{"formula": "Cu2O", "sg": "Pn-3m", "case": "Zn on Cu's site next to interstitial H, charge 0, C1 but nearly Cs symmetry, local vibrational mode: the highest of 3, mainly a stretch of Zn-H", "xc": "r²SCAN", "remark": "the structure may be metastable in r2SCAN", "harmonic wavenumber ν̃ [cm^-1]": 1576, "wavenumber ν̃ in the harmonic approximation for ²H on the defect's H site [cm^-1]": 1123}